DFT results

At the PBEsol ΔSCF on r²SCAN+rVV10 geometries level, a C atom (bonded to 3 H and N; one of 2 alike) of intact adsorbed 1,3-dimethylimidazol-2-ylidene on amorphous HfO$_2$ surface with OH at an areal density of 6.7 nm⁻² (adsorption density 0.84 nm⁻²) (remark: its lab check passed, but had no case like this; one small patch, and a learned potential made the glass) shows an E$_B$(C 1s) (adsorbate-free surface E$_{vac}$ = 0, calibrated to one experimental line) of 290.87 eV.
According to RPBE ΔSCF on r²SCAN+rVV10 geometries, a C atom (in CH2O; bonded to 2 H and O, and to 2 Mo of the surface) of the adsorbed product of the step OMe* → H2C=O* + H* (earlier: OMe is adsorbed alone) on pristine molybdenum (110) substrate (adsorption density 0.89 nm⁻²) (remark: the product may have lower forms) has a binding energy of the C 1s photoemission line (zero at the Fermi level, calibrated using one measured line) of 285.30 eV.
At the PBEsol ΔSCF on r²SCAN+rVV10 geometries level, a C atom (in C3H9Si; bonded to 3 H and Si; one of 3 alike) of reacted SiHMe3 (split into C3H9Si (on O) and H (on O)) on p(2×2)-O/Ir(111) (0.25 ML, fcc hollow) (adsorption density 0.98 nm⁻²) (remark: its lab check passed, but had no case like this; other products may be lower) shows a binding energy of the C 1s photoemission line (zero at the Fermi level, calibrated using one measured line) of 283.52 eV.
At the HSE06 ΔSCF on r²SCAN+rVV10 geometries level, a C atom (in a molecule with no bond to the surface; bonded to 3 H and N; one of 8 alike) of intact adsorbed Sn(NMe2)4 on α-cristobalite SiO$_2$(101) with 4.9 Q³ silanols/nm² (adsorption density 0.61 nm⁻²) (remark: its lab check passed, but had no case like this) shows an E$_B$(C 1s) (adsorbate-free surface E$_{vac}$ = 0, calibrated to one experimental line) of 291.71 eV.
According to r²SCAN ΔSCF on r²SCAN+rVV10 geometries, a C atom (bonded to H and 2 C; one of 5 alike) of intact adsorbed MgCp2 on clean α-Al$_2$O$_3$(0001) slab (adsorption density 0.73 nm⁻²) (remark: its lab check passed, but had no case like this; partly dissociated, with a bond stretched by over 18%) has an E$_B$(C 1s) (adsorbate-free surface E$_{vac}$ = 0, calibrated to one experimental line) of 288.92 eV.
At the RPBE ΔSCF on r²SCAN+rVV10 geometries level, a C atom (bonded to 2 H and C, and to Si of the surface; one of 2 alike) of intact adsorbed C2H4 on uncovered (111) face of CoSi$_2$ with a terminal silicon–cobalt–silicon trilayer (adsorption density 0.91 nm⁻²) (remark: its lab check passed, but had no case like this) shows a binding energy of the C 1s photoemission line (zero at the Fermi level, calibrated using one measured line) of 283.56 eV.
According to r²SCAN ΔSCF on r²SCAN+rVV10 geometries, a C atom (bonded to 3 H and C; one of 3 alike) of gaseous triethoxyphosphine (P(OEt)3) (free gas-phase molecule) has a binding energy E$_b$ of the carbon 1s level with respect to the vacuum level on a scale anchored to one measured peak of 290.67 eV, a C 1s binding energy shift relative to C bonded to 4 H in gas-phase CH$_4$ of -0.17 eV, a C 1s binding-energy shift excluding final-state relaxation, relative to C coordinated to 4 H in gaseous CH$_4$ of 0.38 eV and a final-state relaxation contribution to the C 1s chemical shift from carbon bonded to 4 hydrogen atoms in the free CH$_4$ molecule of -0.55 eV.
At the RPBE ΔSCF on r²SCAN+rVV10 geometries level, a C atom (bonded to O and W, and to Si of the surface) of intact adsorbed W(CO)6 on pristine (010) facet of Pnma NiSi (smallest lattice constant b) (adsorption density 0.89 nm⁻²) (remark: its lab check passed, but had no case like this; the thin slab distorts; the surface is metastable, as it has a lower form; a bond of the surface opens) shows a binding energy of the C 1s photoemission line (zero at the Fermi level, calibrated using one measured line) of 284.31 eV.
According to r²SCAN ΔSCF on r²SCAN+rVV10 geometries, a C atom (bonded to 3 H and N) of gaseous N-methylmethanimine (MeNCH2) (free gas-phase molecule) has a binding energy E$_b$ of the carbon 1s level with respect to the vacuum level on a scale anchored to one measured peak of 291.60 eV, a C 1s binding energy shift relative to C bonded to 4 H in gas-phase CH$_4$ of 0.76 eV, a C 1s binding-energy shift excluding final-state relaxation, relative to C coordinated to 4 H in gaseous CH$_4$ of 1.18 eV and a final-state relaxation contribution to the C 1s chemical shift from carbon bonded to 4 hydrogen atoms in the free CH$_4$ molecule of -0.42 eV.
At the r²SCAN ΔSCF on r²SCAN+rVV10 geometries level, a C atom (in C4F3; bonded to 2 C, and to 3 W of the surface) of reacted hexafluorobutadiene (split into 3 × F (on W) and C4F3 (on W)) on pristine tungsten (110) substrate (adsorption density 0.88 nm⁻²) (remark: its lab check passed, but had no case like this; other products may be lower) shows a binding energy of the C 1s photoemission line (zero at the Fermi level, calibrated using one measured line) of 284.12 eV.
According to r²SCAN ΔSCF on r²SCAN+rVV10 geometries, a C atom (bonded to O and Mo, and to Ti of the surface) of intact adsorbed Mo(CO)6 on clean (100)-oriented TiN surface (adsorption density 0.86 nm⁻²) (remark: its lab check passed, but had no case like this) has a binding energy of the C 1s photoemission line (zero at the Fermi level, calibrated using one measured line) of 284.58 eV.
According to r²SCAN ΔSCF on r²SCAN+rVV10 geometries, a C atom (bonded to 3 H and N; 1.5 Å above the adsorbate-free surface's top heavy atom) of intact adsorbed Sn(NMe2)4 on Ru(0001), with a quarter layer of O in hcp hollows (2×2) (coverage 0.99 per nm²) (remark: its lab check passed, but had no case like this; at best metastable, as a reacted form is lower; a bond of the surface opens) has a binding energy of the C 1s photoemission line (zero at the Fermi level, calibrated using one measured line) of 284.67 eV.
At the HSE06 ΔSCF on r²SCAN+rVV10 geometries level, a C atom (in C3H9Si; bonded to 3 H and Si, and to Al of the surface) of reacted SiMe3Cl (split into C3H9Si (on Al and N) and Cl (on Al)) on bare AlN(10-10) (coverage 1.08 per nm²) (remark: its lab check passed, but had no case like this; other products may be lower) shows an E$_B$(C 1s) (adsorbate-free surface E$_{vac}$ = 0, calibrated to one experimental line) of 289.75 eV.
According to r²SCAN ΔSCF on r²SCAN+rVV10 geometries, a C atom (bonded to 3 H and C; one of 4 alike) of gaseous bis(acetylacetonato)palladium (Pd(acac)2) (free gas-phase molecule) (remark: its lab check passed, but lacked some of these elements) has a binding energy E$_b$ of the carbon 1s level with respect to the vacuum level on a scale anchored to one measured peak of 290.56 eV, a C 1s binding energy shift relative to C bonded to 4 H in gas-phase CH$_4$ of -0.28 eV, a C 1s binding-energy shift excluding final-state relaxation, relative to C coordinated to 4 H in gaseous CH$_4$ of 0.64 eV and a final-state relaxation contribution to the C 1s chemical shift from carbon bonded to 4 hydrogen atoms in the free CH$_4$ molecule of -0.92 eV.